First-principles data

Compound, Symmetry, System, Method, Remark, Result
ordered Hf0.5Ti0.5Ni, "P21/m, monoclinic", "(0 1 0)-oriented surface, 7.9 Å slab", HISS, -, average DOS within approximately ±0.2 eV of the Fermi level 0.513 states/eV per atom
Pd7Cu4Ga, "P-3m1, trigonal", "(10-10)-oriented surface, 7.3 Å slab", HSE, doubtful, average DOS within approximately ±0.2 eV of the Fermi level 0.274 states/eV per atom
In3Te, "R-3m, rhombohedral", "(11-20)-oriented surface, 6.2 Å slab", HSE, doubtful, average DOS within approximately ±0.2 eV of the Fermi level 0.218 states/eV per atom
BaNiCu2, "R3m, rhombohedral", "(11-20)-oriented surface, 10.4 Å slab", HSE, -, average DOS within approximately ±0.2 eV of the Fermi level 0.391 states/eV per atom
CaZnSn, "Pnma, orthorhombic", "(0 0 1)-oriented surface, 11.9 Å slab", GGA-PBEsol, -, average DOS within approximately ±0.2 eV of the Fermi level 0.299 states/eV per atom
Ba2Bi, I4/mmm, "(100) surface, 7.8 Å film", r²SCAN, -, average DOS within approximately ±0.2 eV of the Fermi level 0.751 states/eV per atom
Mg4IrCu2, "R-3m, rhombohedral", -, r²SCAN, -, average DOS within approximately ±0.2 eV of the Fermi level 0.417 states/eV per atom
TaNb2C3, "P4/nmm, tetragonal", "(1 0 0)-oriented surface, 7.9 Å slab", GGA-PBEsol, doubtful, average DOS within approximately ±0.2 eV of the Fermi level 0.456 states/eV per atom
dhcp FeH, "P63/mmc, hexagonal", -, GGA-PBEsol, -, average DOS within approximately ±0.2 eV of the Fermi level 0.481 states/eV per atom; spin polarization near the Fermi level -6.08 %; largest atomic spin magnetic moment 1.940 μ_B
La2RhSe, "R-3m, rhombohedral", "(11-20)-oriented surface, 6.2 Å slab", HSEsol+SOC, -, average DOS within approximately ±0.2 eV of the Fermi level 0.453 states/eV per atom
VPdTe4, Cm, "sheet, 1 layer", MS0, -, average DOS within approximately ±0.2 eV of the Fermi level 0.316 states/eV per atom; spin polarization near the Fermi level -10.31 %; largest atomic spin magnetic moment 1.455 μ_B
Sc3Au2Ga4, "C2/m, monoclinic", -, rev-vdW-DF2, -, average DOS within approximately ±0.2 eV of the Fermi level 0.533 states/eV per atom
WCo2Ni, "I-4m2, tetragonal", -, LDA, -, average DOS within approximately ±0.2 eV of the Fermi level 1.263 states/eV per atom; mean Fermi velocity ⟨vF⟩ 1.685 10⁵ m/s; spin polarization near the Fermi level -33.47 %; largest atomic spin magnetic moment 0.424 μ_B
Sc4InGeC2, "P-6m2, hexagonal", "(11-20)-oriented surface, 6.6 Å slab", LDA, -, average DOS within approximately ±0.2 eV of the Fermi level 0.422 states/eV per atom
NbPt4Pd2, -, "(110) film, film thickness ~11 Å, plane indexed on the ordered lattice, Zn replacing the outermost Pd atoms", r²SCAN, -, average DOS within approximately ±0.2 eV of the Fermi level 0.587 states/eV per atom
SrCa2Zn2Si2, R-3m, "(11-20) surface, 10.4 Å film", r²SCAN, -, average DOS within approximately ±0.2 eV of the Fermi level 0.538 states/eV per atom
CoPt3Ni2, "C2/m, monoclinic", "(1 0 0)-oriented surface, 19.4 Å slab", LDA, -, average DOS within approximately ±0.2 eV of the Fermi level 1.474 states/eV per atom; spin polarization near the Fermi level -59.54 %; largest atomic spin magnetic moment 1.868 μ_B
RuCoPbO6, "P312, trigonal", "(11-20)-oriented surface, 7.6 Å slab", GGA-PBEsol, doubtful, average DOS within approximately ±0.2 eV of the Fermi level 0.444 states/eV per atom; spin polarization near the Fermi level -58.83 %; largest atomic spin magnetic moment 1.618 μ_B
Hf2NiZnN, P4/nmm, -, GGA-PBEsol, -, average DOS within approximately ±0.2 eV of the Fermi level 0.416 states/eV per atom; isotropic shear modulus μ (Hill approximation) 83.50 GPa; aggregate Young's modulus Y (VRH) 218.2 GPa; elastic stiffness c11 256.9 GPa; elastic stiffness c12 171.8 GPa; elastic stiffness c13 136.0 GPa
Mo5Ir4Ni, "P4/mmm, tetragonal", "(1 0 1)-oriented surface, 10.8 Å slab", HISS, -, average DOS within approximately ±0.2 eV of the Fermi level 0.557 states/eV per atom
Pt4Pd5Zn, Pmmm, -, GGA-PBEsol, -, average DOS within approximately ±0.2 eV of the Fermi level 1.435 states/eV per atom; isotropic shear modulus μ (Hill approximation) 60.82 GPa; aggregate Young's modulus Y (VRH) 167.7 GPa; ν_VRH 0.378; longitudinal wave velocity of the polycrystalline aggregate 4.449 km s⁻¹; transverse sound velocity vt of the polycrystalline aggregate 1.969 km s⁻¹
Sr2Pt2Sn, "C2/c, monoclinic", "(0 1 0)-oriented surface, 8.9 Å slab", r2SCAN+SOC, -, average DOS within approximately ±0.2 eV of the Fermi level 0.483 states/eV per atom
Ta5Mo2, -, "(0001) film, slab thickness ca. 13 Å, Miller indices {111} in the underlying cubic lattice, W substitution at the outermost Ta positions", GGA-PBEsol, -, average DOS within approximately ±0.2 eV of the Fermi level 0.935 states/eV per atom
Ta2NiGe, P21/m, "(010) surface, 3.6 Å film", r²SCAN, -, average DOS within approximately ±0.2 eV of the Fermi level 0.754 states/eV per atom